formula	case	functional	remark	In 1s binding energy shift in the initial-state approximation, relative to the In mean in the pristine film [eV]	initial-state In 1s core-level shift (CLS) from the same atom's binding energy in the pristine structure [eV]
amorphous-phase In2O3	In atom (bonded to 5 O and 1 H; to 6 O without the defect; 2.02 Å from the defect) at an O vacancy holding one H (charge -1; as H on metal; the missing O was bonded to 4 In; nearest metals In at 1.9 Å, In at 2.2 Å, In at 2.4 Å, In at 2.4 Å and In at 3.4 Å)	r²SCAN	not checked against measurements; a learned potential made the glass; it may ionize in a larger cell; metals trap two of the electrons, and in HSE06 such forms are almost never as stable as charge +1; includes a lasting rearrangement of the glass; without the cell's charged background, about 0.2 eV higher per unit of positive charge; with the core hole its sign may differ	0.01	0.25
amorphous ternary oxide containing indium and zinc in a mole ratio of 1 to 5	In atom (bonded to 5 O; to 6 O without the defect; 2.29 Å from the defect) at an O vacancy (charge 0; the missing O was bonded to 2 In and 2 Zn; nearest metals Zn at 1.7 Å, In at 1.9 Å, In at 2.3 Å, Zn at 2.3 Å and Zn at 2.9 Å)	r²SCAN	not checked against measurements; a learned potential made the glass; it may ionize in a larger cell; with the core hole its sign may differ	-0.04	0.38
amorphous In-Ga oxide (In:Ga = 2:1)	In atom (bonded to 5 O; to 6 O without the defect; 2.45 Å from the defect) at an O vacancy holding one H (charge +1; as H on metal; the missing O was bonded to 2 In and 1 Ga; nearest metals In at 1.9 Å, Ga at 2.0 Å, In at 2.5 Å, In at 3.4 Å and In at 3.4 Å)	r²SCAN	not checked against measurements; a learned potential made the glass; without the cell's charged background, about 0.2 eV higher per unit of positive charge; with the core hole its sign may differ	0.24	0.42
amorphous In-Ga-Zn-O (In:Ga:Zn = 3:2:1)	In atom (bonded to 6 O; 3.80 Å from the defect) at an O vacancy holding one H (charge +1; as H on metal; the missing O was bonded to 1 In, 1 Ga and 1 Zn; nearest metals Ga at 1.7 Å, In at 2.0 Å, Zn at 3.2 Å, Ga at 3.2 Å and In at 3.7 Å)	r²SCAN	not checked against measurements; a learned potential made the glass; includes a lasting rearrangement of the glass; without the cell's charged background, about 0.2 eV higher per unit of positive charge; with the core hole its sign may differ	0.15	0.12
amorphous ternary oxide containing indium and gallium in a mole ratio of 3 to 1	In atom (bonded to 6 O; 3.62 Å from the defect) at interstitial H (charge -1; as H on metal; nearest metals In at 1.8 Å, Ga at 2.1 Å, In at 2.7 Å, In at 2.9 Å and In at 3.3 Å)	r²SCAN	not checked against measurements; a learned potential made the glass; usually not the lowest form at this charge; without the cell's charged background, about 0.2 eV higher per unit of positive charge; with the core hole its sign may differ	0.04	-0.02
amorphous In-Zn oxide (In:Zn = 5:1)	In atom (bonded to 6 O; 3.46 Å from the defect) at an O vacancy holding one H (charge +1; as H on metal; the missing O was bonded to 4 In; nearest metals In at 2.0 Å, In at 2.3 Å, In at 2.5 Å, In at 2.9 Å and Zn at 3.4 Å)	r²SCAN	not checked against measurements; a learned potential made the glass; without the cell's charged background, about 0.2 eV higher per unit of positive charge; with the core hole its sign may differ	0.17	-0.04
amorphous In-Ga-Zn-O (In:Ga:Zn = 1:4:1)	In atom (bonded to 6 O; to 5 O without the defect; 2.58 Å from the defect) at interstitial H (charge -1; as a hydroxyl; nearest metals Ga at 2.4 Å, Ga at 2.4 Å, Ga at 2.5 Å, In at 2.6 Å and Ga at 2.8 Å)	r²SCAN	not checked against measurements; a learned potential made the glass; metals trap two of the electrons, and in HSE06 such forms are almost never as stable as charge +1; includes a lasting rearrangement of the glass; without the cell's charged background, about 0.2 eV higher per unit of positive charge; with the core hole its sign may differ	-0.34	-0.32
amorphous In-Ga-Zn oxide (In:Ga:Zn = 10:1:1)	In atom (bonded to 5 O; to 6 O without the defect; 3.21 Å from the defect) at interstitial H (charge -1; as H on metal; nearest metals In at 1.8 Å, In at 2.8 Å, Zn at 2.9 Å, Ga at 3.2 Å and In at 3.2 Å)	r²SCAN	not checked against measurements; a learned potential made the glass; usually not the lowest form at this charge; includes a lasting rearrangement of the glass; without the cell's charged background, about 0.2 eV higher per unit of positive charge; with the core hole its sign may differ	0.43	0.27
amorphous In-Ga-Zn-O (In:Ga:Zn = 3:1:1)	In atom (bonded to 6 O; 3.95 Å from the defect) at an O vacancy holding two H (charge 0; as two H on metals; the missing O was bonded to 1 In and 2 Ga; nearest metals Ga at 2.0 Å, Ga at 2.2 Å, In at 2.7 Å, In at 3.4 Å and In at 3.6 Å)	r²SCAN	not checked against measurements; a learned potential made the glass; with the core hole its sign may differ	-0.10	0.11
amorphous ternary oxide containing indium and zinc in a mole ratio of 2 to 1	In atom (bonded to 5 O; 2.97 Å from the defect) at interstitial H (charge -1; as H on metal; nearest metals Zn at 1.7 Å, In at 2.1 Å, In at 2.2 Å, In at 3.0 Å and In at 3.0 Å)	r²SCAN	not checked against measurements; a learned potential made the glass; usually not the lowest form at this charge; without the cell's charged background, about 0.2 eV higher per unit of positive charge; with the core hole its sign may differ	-0.14	0.02
amorphous phase of InGaZnO4 (3 K/ps quench)	In atom (bonded to 5 O; 3.66 Å from the defect) at interstitial H (charge +1; as a hydroxyl; nearest metals Ga at 2.5 Å, In at 2.7 Å, Ga at 2.9 Å, In at 3.1 Å and Zn at 3.1 Å)	r²SCAN	not checked against measurements; a learned potential made the glass; without the cell's charged background, about 0.2 eV higher per unit of positive charge; with the core hole its sign may differ	0.71	0.13
amorphous In-Ga-Zn-O (In:Ga:Zn = 2:3:1)	In atom (bonded to 6 O; 3.82 Å from the defect) at an O vacancy holding two H (charge +2; as one H on metal and a hydroxyl; the missing O was bonded to 1 In, 2 Ga and 1 Zn; nearest metals Ga at 1.8 Å, Ga at 2.3 Å, In at 2.4 Å, Zn at 2.8 Å and Ga at 3.4 Å)	r²SCAN	not checked against measurements; a learned potential made the glass; without the cell's charged background, about 0.2 eV higher per unit of positive charge; with the core hole its sign may differ	-0.53	0.00
amorphous In-Ga-Zn-O (In:Ga:Zn = 4:1:1)	In atom (neighbours O at 2.06, 2.10, 2.14, 2.19 and 2.45 Å; nearest metal In at 3.09 Å; 2.26 Å from the defect) at an O vacancy (charge +2; the missing O was bonded to 3 In; nearest metals In at 2.3 Å, In at 2.5 Å, In at 2.8 Å, In at 3.0 Å and In at 3.1 Å)	r²SCAN	not checked against measurements; a learned potential made the glass; without the cell's charged background, about 0.2 eV higher per unit of positive charge; with the core hole its sign may differ	0.75	0.70
amorphous In-Ga oxide (In:Ga = 1:2)	In atom (neighbours O at 2.06, 2.15, 2.18, 2.19, 2.20 and 2.29 Å; nearest metal Ga at 3.00 Å; 3.15 Å from the defect) at interstitial H (charge +1; as a hydroxyl; nearest metals Ga at 2.5 Å, Ga at 2.6 Å, Ga at 2.8 Å, Ga at 2.9 Å and In at 3.1 Å)	r²SCAN	not checked against measurements; a learned potential made the glass; includes a lasting rearrangement of the glass; without the cell's charged background, about 0.2 eV higher per unit of positive charge; with the core hole its sign may differ	-0.21	0.37
amorphous ternary oxide containing indium and zinc in a mole ratio of 1 to 2	In atom (bonded to 5 O; to 6 O without the defect; 2.48 Å from the defect) at an O vacancy holding one H (charge -1; as H on metal; the missing O was bonded to 2 In and 2 Zn; nearest metals Zn at 1.9 Å, In at 2.1 Å, Zn at 2.4 Å, In at 2.5 Å and Zn at 2.9 Å)	r²SCAN	not checked against measurements; a learned potential made the glass; it may ionize in a larger cell; metals trap two of the electrons, and in HSE06 such forms are almost never as stable as charge +1; includes a lasting rearrangement of the glass; without the cell's charged background, about 0.2 eV higher per unit of positive charge; with the core hole its sign may differ	0.34	0.36
amorphous In-Ga-Zn oxide (In:Ga:Zn = 5:1:3)	In atom (bonded to 5 O; 3.91 Å from the defect) at an O vacancy (charge 0; the missing O was bonded to 2 In and 2 Zn; nearest metals Zn at 1.6 Å, Zn at 1.7 Å, In at 2.0 Å, In at 2.3 Å and Ga at 3.3 Å)	r²SCAN	not checked against measurements; a learned potential made the glass; the structure isn't a minimum in HSE06; with the core hole its sign may differ	-0.20	0.00
amorphous ternary oxide containing indium and gallium in a mole ratio of 1 to 1	In atom (bonded to 6 O; 3.16 Å from the defect) at interstitial H (charge +1; as a hydroxyl; nearest metals Ga at 2.5 Å, In at 2.7 Å, In at 2.7 Å, Ga at 2.8 Å and In at 3.1 Å)	r²SCAN	not checked against measurements; a learned potential made the glass; without the cell's charged background, about 0.2 eV higher per unit of positive charge; with the core hole its sign may differ	-0.38	0.02